Calculated properties

Compound, Functional, Electronic contribution to the dielectric constant, ε0 − ε∞, RI, Birefringence δ, Reflectance R (hν < Eg), High-frequency polarizability α∞ [Å³ per formula unit]
double perovskite NaGdMgWO6, r2SCAN and HSE06, 3.82, 12.5, 1.96, 0.060, 0.104, 13.4